Calculated properties

With r²SCAN, we obtain for W3MoO12 [I4mm] (+1.6% [001] uniaxial strain, lateral dimensions fixed) a mean distance to the nearest neighbour of 1.819 Å, a shortest distance from Mo to its first shell of neighbours of 1.717 Å and a longest distance from Mo to its first shell of neighbours of 1.898 Å.
Calculations on a sheet of platinum diselenide with MS2 yield an ionization energy of 5.82 eV.